Calculated properties

| crystal | space group | theory | Se–neighbour distance averaged over the 5 closest atoms [Å] |
|---|---|---|---|
| orthorhombic Nb9TeSe5 | Fmm2 | r2SCAN+D3(BJ) | 2.699 |